Simulation summary

We ran r²SCAN+rVV10 on r²SCAN geometries on an Ru atom dissolved interstitially in amorphous HfSiO4 (charge state 0, averaged over cells) (remark: not checked against measurements; a learned potential made the glass; an electronic state is unsure) and found that its barrier to migrate 10 Å from its lowest site is 1.69 eV. When the gas-phase dissociative electron attachment e⁻ + guan → (CH3)2CHNC(N(CH3)2)NC(CH3)2 + H⁻ (parent molecule: the neutral radical of the N,N'-diisopropyl-2-dimethylamidoguanidinato ligand) is calculated with r²SCAN-D4//ωB97X-D3(BJ) (remark: not checked against measurements), the thermochemical threshold energy at 0 K is 0.55 eV. We ran PBEsol on rock-salt MgO with 2 Ca for Mg in 16 formula units (one quasi-random cell, stress-free, space group Fmmm, pseudocubic axes a ≤ b ≤ c, single domain at 0 K and fixed strain) (remark: the same calculation in r2SCAN+rVV10 missed its lab check; r2SCAN+rVV10 misses the rise in permittivity seen in real (Be,Mg)O films) and found that its mean static permittivity is 12.1, its static permittivity along a is 12.1, its static permittivity along b is 12.1 and its static permittivity along c is 12.2. We ran r²SCAN+rVV10 on a fully strained (unrelaxed in-plane) epitaxial Ti layer on Fe(100) (1 ML thick) and found that its work function is 3.88 eV, its shortest distance from the first layer to substrate Fe is 2.49 Å, its Bader charge per atom of the first layer is 0.81 e, its magnitude of the top layer's Hirshfeld spin moment per atom is 1.14 μB and its top layer's d-band centre relative to the Fermi level is 0.86 eV.